Calculated properties

Formula; Space group; Theory; Volume [Å^3/atom]
CrGa2Sb2 (chromium gallium antimonide); Ibam, No. 72; SevenNet-0 (machine-learned potential); 20.5
intermetallic Pd3Ga7; Im-3m, No. 229; SevenNet-l3i5 (machine-learned potential); 17.6